First-principles data

Q: What does RPBE//r²SCAN+rVV10 give for the reaction C3H8ClSi* + H2O → SiMe3Cl + OH* at a full inhibitor layer of chlorotrimethylsilane (bound by SiMe3Cl → SiC3H8Cl* + ½ H2; 2.5 per nm²) on Ru(0001) (clean surface) (cell footprint 1.57 nm²) (remark: r2SCAN+rVV10 missed its lab check on layers' densities and losses; a barrierless path may exist; a higher saddle may lie on the way; includes a rearrangement of the surface; other bonds change too; some of the layer's molecules broke further as it was packed)?
A: The surface reaction barrier starting from the adsorbed state is 0.56 eV.

Q: What does transition-state theory on r²SCAN+rVV10 give for the reaction CCTBA → Co2(CO)6* + C6H10* (CCTBA = dicobalt hexacarbonyl tert-butylacetylene) at a full inhibitor layer of aniline (bound by aniline → C6H6N* + ½ H2; 4.5 per nm²) on bare TiN(100) (1.78 nm² cell, gas at 10 Pa) (remark: not checked against measurements; a surface atom is drawn up, over an unknown barrier; from a constrained structure, not a true saddle; its electronic state is in doubt; the final products' energy is unknown; the inhibitors move aside, over an unknown barrier; with estimated vibrations)?
A: The log₁₀ of the net reaction rate per surface site (s⁻¹) at 150 °C, side reactions ignored is -62.3, the log₁₀ of the net reaction rate per surface site (s⁻¹) at 250 °C, side reactions ignored is -50.8 and the log₁₀ of the net reaction rate per surface site (s⁻¹) at 350 °C, side reactions ignored is -43.0.

Task: estimate the r²SCAN+rVV10 result for H2 adsorbed on a full inhibitor layer of butanoic acid (bound by nPrCOOH + OH* → C4H7O2* + H2O; 3.4 per nm²) on amorphous SiO2 with 4.1 OH per nm² (1.45 nm² cell) (remark: one patch of a glass that a learned potential made; the slab has a lower form).
Answer: d_min(H_molecule–O_surface) 2.61 Å and sum of the Bader net atomic charges over the adsorbed molecule 0.00 e

Q: What does optB88-vdW//r²SCAN+rVV10 give for the reaction Hf(MeCp)2Me2 → C14H19Hf* + H* (by C-H scission; Hf(MeCp)2Me2 = dimethylbis(methylcyclopentadienyl)hafnium) at a full inhibitor layer of acetic acid (bound by AcOH → C2H3O2* + ½ H2; 7.4 per nm²), less one molecule per cell, on W(110) (clean surface) (cell footprint 1.48 nm²) (remark: not checked against measurements; a product has no bond to the surface, and might desorb)?
A: The energy of the adsorbed products relative to the separated reactants is 0.65 eV.

Task: estimate the transition-state theory on optB88-vdW//r²SCAN+rVV10 result for the reaction F* + Hf(NMe2)4 → NMe2* + HfF(NMe2)3 (Hf(NMe2)4 = tetrakis(dimethylamido)hafnium) on fluorine-functionalized amorphous HfO₂ at a coverage of 6.7 F/nm² (1.19 nm² surface unit cell, gas-phase pressure of 10 Pa) (remark: not checked against measurements; one patch of a glass that a learned potential made; the slab has a lower form).
Answer: −kB d ln k_des/d(1/T) of the gaseous product at 250 °C 1.96 eV and decadic logarithm of the rate constant for release of the gaseous product from the surface in s⁻¹ at 250 °C 2.4

Task: estimate the transition-state theory on r²SCAN+rVV10 result for tricarbonyl(trimethylenemethane)ruthenium adsorbed on a full inhibitor layer of 1,3-diisopropylimidazol-2-ylidene (bound by IiPr → IiPr*; 1.3 per nm²) on bare Cu(111) (1.48 nm² cell, gas at 10 Pa) (remark: not checked against measurements; with estimated vibrations).
Answer: log10 θeq of the intact molecule at 250 °C, neglecting reactions -9.9